| formula | system | functional | remark | result |
|---|---|---|---|---|
| Ni solute at the Mo(110)∥BLG coincidence-lattice interface | lowest-energy site, 1 solute per 1.12 nm², 16:22 surface-cell match, 6.2° rotation, graphene strained -0.1% and -2.6% | r2SCAN+rVV10 | an idealized interface, with no sites tried inside the graphene | r_min(Ni–C) measured from the solute 2.11 Å; r_min(Ni–Mo) measured from the solute 2.59 Å; Ni solute charge from Bader analysis -0.26 e; Voronoi volume of the Ni solute 13.4 Å3 |
| amorphous InGaO_x (In/Ga = 2/1) | O atom (bonded to 1 In and 2 Ga at 1.84 to 2.26 Å), melt-quench model no. 5, without defects | LAK on r2SCAN geometries | such values missed their lab check; a learned potential made the glass | C_Q(¹⁷O) 3.91 MHz |